First-principles data

Sn2Rh3Mn3 [P4mm]; PET-OMat-S (machine-learned potential); elastic stiffness c44 80.47 GPa
IrPdRuSi6 [P3m1]; RPBE; cell volume per atom 16 Å^3/atom
Si7Ge3Sn4 [R3m], +1% equibiaxial strain in (10-10); PBEsol; density of states within about 0.4 eV of the Fermi energy 0.140 states/eV per atom; strain energy 2.007 meV per atom; direction-averaged in-plane stress σip (positive for tension) 1.259 GPa
IrNi3Ge2Si2 [I4mm], under uniaxial strain of -3% in the [110] direction, other dimensions fixed; r2SCAN; calculated band-gap energy 0.0 eV
α-cristobalite SiO2 [P41212]; non-SCC DFTB (tight binding); total energy with respect to the anatase phase -311.1 meV per atom
CaAg4PSb [R3m]; PET-MAD-S 1.6 (machine-learned potential); Voigt–Reuss–Hill shear modulus 13.87 GPa; E_Hill 38.69 GPa; elastic stiffness c11 114.8 GPa; elastic stiffness c12 64.13 GPa; elastic stiffness c13 33.84 GPa; elastic stiffness c33 80.24 GPa
AlNaSi [P4/nmm], -1% equibiaxial strain in (110); PBE; density of states within about 0.2 eV of the Fermi energy 0.136 states/eV per atom; strain energy 1.122 meV per atom; direction-averaged in-plane stress σip (positive for tension) -0.730 GPa
CsI [Fm-3m], +3% biaxial strain parallel to (111), zero out-of-plane strain; PBEsol; wavenumber of the lowest-lying optical phonon at the Brillouin zone centre (negative if imaginary) 51.73 1/cm; average high-frequency dielectric constant 2.771; zero-frequency electronic refractive index (directional average) 1.665; optical birefringence (extraordinary minus ordinary) -0.006; vs expt.: unstrained CsI (8-coordinated Cs): refractive index = 1.788 (at 589 nm); unstrained CsI (CsCl type, Pm-3m): electronic permittivity = 3.03
Ge11Sn [Cm]; revTPSS; calculated band-gap energy 0.0 eV
ZnHgCd2S4 [P3m1], +0.8% equibiaxial strain in (0001); PBE+D3(BJ); electron band mass 0.09 m_e
MoWS2Se2 [P-6m2]; rev-vdW-DF2; bulk modulus B 54 GPa
AgIn2Sn2 [I4/mmm]; PBEsol; cell volume per atom 24 Å^3/atom
SnPbSeTe [P4/mmm], [100] axis strained uniaxially by +3%; PET-MAD-S 1.6 (machine-learned potential); cell volume per atom 32 Å^3/atom
ordered Sc0.5In0.5N [P4/mmm]; MS2; cell volume per atom 12 Å^3/atom
VZrN2 [P4/mmm]; SevenNet-0 (machine-learned potential); elastic stiffness c44 44.24 GPa; Voigt-Reuss-Hill Poisson ratio ν_VRH 0.392; polycrystalline longitudinal elastic wave velocity vl 7.851 km s⁻¹; shear sound speed (polycrystalline) 3.307 km s⁻¹; Debye temperature (elastic) 503.5 K
ordered NbS0.5Se1.5 [P3m1]; rev-vdW-DF2; density of states within about 0.2 eV of the Fermi energy 0.921 states/eV per atom